Pb₂TeCl₂ (P3̄m1, trigonal) by WC => electron effective mass 0.28 m_e
rubidium aluminum bromide RbAlBr₆ (P1, triclinic) by HSE06 (remark: doubtful) => electron effective mass 2.25 m_e
barium strontium magnesium phosphide Ba₃SrMg₂P₄ (Cm, monoclinic) by PBEsol => electron effective mass 0.38 m_e
Cd₃HgSe₂Te₂ (P3m1, trigonal) by HSE06 => electron effective mass 0.08 m_e
PbSb2SnO6 (R3) by PBEsol => electron effective mass 0.40 m_e
ordered InP₀.₄Sb₀.₆ (I4̄m2, tetragonal) by TASK => electron effective mass 0.04 m_e
intermetallic ZrAuGa (F4̄3m, cubic) by PBEsol => electron effective mass 0.36 m_e
Sc₃AsS₂Se₄ (Cm, monoclinic) by LDA => electron effective mass 0.65 m_e
beryllium cadmium mercury telluride BeCd₂HgTe₄ (I4̄2m, tetragonal) by LDA => electron effective mass 0.08 m_e
Rb₂ZrCl₄Br₂ (I4/m, tetragonal) by PBEsol (remark: doubtful) => electron effective mass 1.87 m_e
calcium niobium oxide Ca₃Nb₂O₈ (C2/m, monoclinic) by PBEsol => electron effective mass 0.59 m_e
magnesium mercury zinc sulfide MgHg₂Zn₂S₅ (R3m, rhombohedral) by r2SCAN => electron effective mass 0.15 m_e